First-principles data

When SnZn₄SiGe₂P₈ in Cm is calculated with r²SCAN, the average distance d_avg from Si to the 4 nearest atoms is 2.321 angstrom and the average distance d_avg from Sn to the 4 nearest atoms is 2.517 angstrom. We ran r²SCAN on HfSi3Ge3C7 in Cm and found that its average distance d_avg from Si to the 4 nearest atoms is 1.902 angstrom and its average distance d_avg from Ge to the 4 nearest atoms is 1.990 angstrom.